Within hybrid DFT (HSE06), an Ag_i center in zinc-blende AlAs (remark: a lower state may be missing; a less sure level; may be too deep; less sure for a partly filled d or f shell; this method missed its lab check) is found to have a donor level (+1/0) above Ev of 1.97 eV and a donor level (+1/0) below Ec of 0.12 eV.